Calculated properties

With ωB97M-V//ωB97X-D3(BJ), we obtain for gaseous WF5(OiPr) (name: pentafluoro(isopropoxo)tungsten) (remark: not checked against measurements) a vertical ionization energy of 11.97 eV, a vertical electron affinity of 1.97 eV, an adiabatic electron affinity of 2.54 eV and an anion vertical detachment energy of 3.17 eV.

With r2SCAN-D4/SMD//B3LYP-D4, we obtain for aqueous Si-Si bond breaking by H2O with the aid of 1,2-diaminoethane for silicon modeled as a Si(SiH<sub>3</sub>)<sub>2</sub>(OH)-SiH<sub>3</sub> cluster (3 added explicit waters, c(etchant) = 1 mol/L, along the associative path) (remark: this method missed its lab check; the change with temperature is unreliable) a log10 of the Eyring rate per bond in s⁻¹ (80 °C, 1 mol/L of etchant) of 5.9.

With transition-state theory with Eckart tunneling on ωB97M-V//ωB97X-D3(BJ), we obtain for the gas-phase reaction Hf(CH3)2Cp2 + SiH3OH → Hf(OSiH3)(CH3)Cp2 + CH4 (second reactant: a molecular model of a lone silanol, in its smallest model; surface modeled: silica) (remark: not checked against measurements) a log10 of the rate constant in cm³ molecule⁻¹ s⁻¹ (100 °C, high-pressure limit) of -18.6, a log10 of the rate constant in cm³ molecule⁻¹ s⁻¹ (200 °C, high-pressure limit) of -18.1, a log10 of the rate constant in cm³ molecule⁻¹ s⁻¹ (300 °C, high-pressure limit) of -17.8 and a log10 of the rate constant in cm³ molecule⁻¹ s⁻¹ (400 °C, high-pressure limit) of -17.5.

Calculations on a Hf atom (in C7H11HfN; bonded to N and 5 C, and to 2 O of the surface) of the adsorbed product of the step O-Hf(C5H5)(NMe2)2* + H → O-Hf(C5H5)(NMe2)* + HNMe2 (earlier: HfCp(NMe2)3 binds at O-H and loses NMe2 as HNMe2) on α-cristobalite SiO<sub>2</sub>(101) with 4.9 Q³ silanols/nm² (areal coverage of 0.61 per square nanometer) with HSE06 ΔSCF on r2SCAN+rVV10 geometries (remark: its lab check passed, but had no case like this; its calibration, in a metal, may not carry over; the product may have lower forms; about the mean of a spin-split line; less sure for a transition metal in a compound) yield a core-level Hf 4f7/2 binding energy (from the vacuum level of the adsorbate-free surface, calibrated to one measured line) of 20.61 eV.

With PBE0-D3(BJ)/SMD//B3LYP-D4 with 12 explicit outer waters, we obtain for the aqueous half-reaction [VO(OH)3] + H2O + H⁺ + e⁻ ⇌ [VO(OH)2(H2O)2] (remark: the method's mean absolute error on like measurements is 0.19 V) a standard reduction potential vs SHE of 0.68 V.

With r2SCAN+rVV10, we obtain for an unsupported (111) nanosheet comprising 3 cationic layers of m-HfO<sub>2</sub> (P21/c) (adsorbate density 4 H<sub>2</sub>O/49 Å² on each face) (remark: this method missed its lab check) a surface energy (mean of both faces, relative to the crystal and free H2O at 0 K) of -0.2 J/m² and an energy change from the bare film (per H2O taken up, negative if favorable) of -1.417 eV.

With r2SCAN with half a core hole, we obtain for an O atom (neighbours Ga at 1.85 Å (which has 4 O), Zn at 1.93 Å (4 O), In at 2.11 Å (5 O), Zn at 2.41 Å (5 O)) in low-density a-InGaZnO<sub>4</sub> (ρ = 5.53 g/cm³) (quenched sample no. 2, free of defects, convolved with a 1 eV broadening function, energies calibrated on the observed peak of ZnO) (remark: not checked against measurements; a learned potential made the glass) a peak cross-section of the O K-edge absorption (1st of 2 peaks) of 1.03 Mb and a peak cross-section of the O K-edge absorption (2nd of 2 peaks) of 1.19 Mb.

Calculations on the etch step H(g) → H (on the site's own Si), with the surface's Ge-Si parted (the first reaction of H• near the Si-Si back bond of (*Ge)(*Si)(*SiH)SiH; Ge in place of one of the site's Si neighbours) on Si(100)-(2×1):H with one H on each dimer atom (A = 1.18 nm² per surface cell) with RPBE//r2SCAN+rVV10 (remark: not checked against measurements) yield a reaction energy (from the separated reactants to the product) of -1.03 eV.

With r2SCAN+rVV10, we obtain for a freestanding (001)-oriented ZrO<sub>2</sub> thin film 12 cation layers thick, cut from the ferroelectric orthorhombic Pca2_1 phase (P along [001], double-sided H<sub>2</sub>O adsorption (2 per face) with 1 H⁺ removed at P+ and re-adsorbed at P−, all per 27 Å² cell) (remark: not checked against measurements) a polar displacement in the film's middle as a share of the bulk's (along the bulk's direction) of 108 %, a polar displacement of the cations relative to the anions in the film's middle (in-plane magnitude) of 0.002 Å and a polar displacement of the cations relative to the anions in the film's middle (toward the positive face) of 0.313 Å.

With DFT-HSE06, we obtain for Nb on Si's site in 4H-SiC (space group P63mc) (on the 2a site with 4 C neighbours at a mean 1.88 Å) an emission width at 300 K (hole capture at charge 0) of 0.44 eV.

Calculations on a copper substitutional in diamond-cubic germanium (space group Fd-3m, #227) (total magnetization (μB): 1 for q = -2, 0 for q = -3) with DFT-r2SCAN (remark: one charge would lose its carrier to a band) yield a mass-weighted displacement ΔQ between the charge states (-2/-3) of 1.52 amu^½ Å and a largest displacement of an atom between the charge states (-2/-3) of 0.05 Å.

Calculations on the aqueous equilibrium [Ru(NH3)2(H2O)4]³⁺ + NH3 ⇌ [Ru(NH3)3(H2O)3]³⁺ + H2O with ωB97M-V/C-PCM//B3LYP-D4 with no outer waters (remark: the same calculation in ωB97M-V/SMD missed its lab check) yield a log10 of the binding constant at 25 °C of 10.9.

With LAK, we obtain for interstitial H in a stack of orthorhombic Hf0.5Zr0.5O2 between TiN(111) electrodes with 5.6 more O per nm² (2.6 Å inside the electrode from interface 1, 6.3×10¹³ per cm²) (remark: one site in one model; not checked against measurements) a formation energy at the electrode's Fermi level (against H2 molecules) of 2.25 eV.

Calculations on CH<sub>3</sub>CH(CH<sub>3</sub>)NCCH* → CH<sub>3</sub>C(CH<sub>3</sub>)NCCH* + H* on Co/Si-terminated CoSi(100) with RPBE//rev-vdW-DF2 yield an activation barrier from the adsorbed reactant of 1.20 eV.

Calculations on an isolated O⁰–K⁰ atom pair (lowest state found, head-on (180° c.m. scattering), c.m. energies) with scalar-relativistic PBE0 (remark: not checked against measurements) yield a distance of closest approach (at 1000 eV) of 0.3495 Å and a distance of closest approach (at 3000 eV) of 0.2139 Å.

With r2SCAN+rVV10, we obtain for Me2S adsorbed on hydroxylated α-Al2O3(0001), with 15.3 bridging OH per nm² (molecular adsorption, coverage 0.73 nm⁻²) a net Bader charge on the adsorbate of 0.03 e and a vacuum level shift on adsorption of 0.01 eV.